Q: What does r2SCAN+rVV10 give for Rb2Sn2SeS2 in C2/m?
A: The formation enthalpy is -0.9 eV atom⁻¹.

Task: estimate the DFT (r2SCAN) result for hexagonal Mg5Ga2Al in P6_3/mmc.
Answer: formation enthalpy 0.0 eV atom⁻¹

Task: estimate the DFT (r2SCAN) result for monoclinic Sr3CuSn3 in C2/m.
Answer: formation enthalpy -0.6 eV atom⁻¹

Task: estimate the r2SCAN+rVV10 result for La8As3PTe4 in R-3m.
Answer: formation enthalpy -1.9 eV atom⁻¹